{"compound": "LaOAt", "space_group": "P4/nmm", "method": "rev-vdW-DF2", "calculated band-gap energy [eV]": 2.90}